HSE predicts that Cu2ZnGeS3Te in Cm (shear strain of +4.5% between the [001] and [010] directions) has a softest optical mode frequency at q = 0 (negative if unstable) of 70.58 cm-1.
HSE predicts that SnPAsO6 in P312 (on the lattice of SnVAsO6) has a softest optical mode frequency at q = 0 (negative if unstable) of 101.8 cm-1.
r²SCAN predicts that In4GaP3Sb2 in R3m (external pressure of 8 GPa) has a softest optical mode frequency at q = 0 (negative if unstable) of 20.61 cm-1.
MACE-MPA-0 (machine-learned potential) predicts that NaLi2AgI4 (sodium lithium silver iodide) in I-42m has a softest optical mode frequency at q = 0 (negative if unstable) of 33.71 cm-1.